Computed values

Ga<sub>2</sub>AlNP<sub>2</sub> (Imm2) by DFT (r2SCAN) -> hole mass (harmonic mean over directions) 0.278 m_e